| Crystal | Space group | System | Theory | Remark | Result |
|---|---|---|---|---|---|
| LaTi(BO3)2 | #11 | - | r2SCAN+U | - | crystallographic density D_x 4.38 g cm⁻³; energy above the convex hull of competing phases 16 meV/atom |
| KLaSn3Te5 | R3m | temperature: 600, bands: hse06, carriers: electrons, doping: 19 | strained cells' levels (r2SCAN, without spin-orbit coupling) | - | electron DP constant 3.2 eV |
| Sc2NbC3 | #71 | (141) surface | r2SCAN | - | work function 3.40 eV |
| MnPtBe | I4mm | - | r2SCAN | the magnetic order is undecided | site magnetic moment (max.) 3.92 Bohr magnetons; saturation magnetic polarisation J_s 1.24 T; absolute spin polarisation at the Fermi level 40 %; energy change from FM to the most stable non-FM ordering 0.0 meV per magnetic atom |
| ordered Ba0.5Sr0.5ThV2O6 | #6 | - | r2SCAN | - | formation enthalpy -3.21 eV per atom |
| TaBeB | #194 | - | r2SCAN | - | resistivity ρ at 300 K 9.9 μΩ-cm |
| MoB3As5 | #156 | - | r2SCAN | - | crystallographic density D_x 6.03 g cm⁻³; crystal binding energy relative to isolated atoms 4.41 eV per atom; density of states at the Fermi level 0.052 per eV per atom |
| Pt8Si3B | #8 | (001) surface | r2SCAN | - | surface energy γ 1.24 J/m² |
| Ba6Fe4Ga2Si3O21 | #3 | - | r2SCAN+U | - | volume 15.8 Å³/atom |
| Cd2(CN2)F2 | #164 | - | HSE06 | - | magnetic moment 0.00 μB/atom |
| Bi4As3Se | #6 | - | r2SCAN+rVV10 | - | magnetic moment 0.00 μB/atom |
| Dy2PCl2 | #164 | - | r2SCAN | 4f moments left out | magnetic moment 0.00 μB/atom |
| ScTiN2 | #166 | - | r2SCAN+rVV10 | - | G-modulus 196 GPa; E-modulus 470 GPa |
| HfTa4As5 | R3m | (10-11) surface | r2SCAN+rVV10 | - | surface energy γ 1.48 J/m² |
| Li4Al20O31 | #1 | - | r2SCAN | - | magnetic moment 0.00 μB/atom |
| zirconium silicon telluride (ZrSiTe) | #129 | spin-orbit: if heavy | the Boltzmann equation for a metal (r2SCAN, scaled by Ziman's formula, with PBEsol's spin-orbit correction) | - | ρ_ph(77 K) from Ziman's formula (r2SCAN, with any SOC correction) 2.75 μΩ-cm |